Simulation summary

We ran r2SCAN+rVV10 on Sc_Ca (site 3 of 3) in CaGeO3 wollastonite in P-1 (1 of 6 replaced) (remark: doubtful: it includes the strain energy of another functional's geometry) and found that its substitution energy is 1.12 eV.

We ran PBEsol+SOC on the (100) face of Al3 Co4 Ta1 in I4/mmm (4.1-Å-thick slab) and found that its density of states within about 0.2 eV of the Fermi level is 0.942 states/eV per atom and its largest spin moment on one atom is 0.000 μB.

We ran GW (G₀W₀@r2SCAN) on Mn3 Nb6 O11 in P-3m1 (remark: not the ground state) and found that its calculated widest gap near the Fermi level is 0.979 eV and its calculated gap between filled and empty levels is 0.979 eV.

When the (100) face of Ga3 Y4 Zn1 in Imm2 (4.0-Å-thick slab) is calculated with BEEF-vdW, the density of states within about 0.2 eV of the Fermi level is 1.063 states/eV per atom.

We ran r2SCAN+SOC on Nb_Sc in In3 Sc2 Zn3 in Pmmm (1 of 8 replaced) and found that its density of states within about 0.4 eV of the Fermi level is 0.391 states/eV per atom.

When Ta_Pt (site 1 of 3) in Pt1 S1 in P4_2/m (1 of 16 replaced) is calculated with GGA-PBEsol, the substitution energy is 0.61 eV.

We ran LDA on O_i^{0} in Mg1 N1 Zr3 in Pmmm (periodic cell with 30 atoms) and found that its density of states within about 0.4 eV of the Fermi level is 0.641 states/eV per atom.

We ran r²SCAN on the (010) face of Au3 Pd4 in Immm (7.9-Å-thick slab) and found that its surface energy is 1.54 J/m2.

We ran GGA-PBEsol on the (100) face of In1 N3 Sc1 Y1 in P4/nmm (6.6-Å-thick slab) and found that its ionization energy is 3.90 eV.

We ran GGA-PBEsol on Ge_Si^{0} (site 2 of 2) in C2 Ge2 Si3 Sn1 in Fmm2 (periodic cell with 32 atoms) and found that its density of states within about 0.4 eV of the Fermi level is 0.244 states/eV per atom.

When the (11-20) surface of SnHgS2 in P-3m1 (3.6 Å film) is calculated with HSE, the calculated smallest direct gap is 2.524 eV.

We ran HSE on the (110) face of Cs2NaFeCl6 double perovskite in Fm-3m (14.5-Å-thick slab) and found that its ionization energy is 7.49 eV.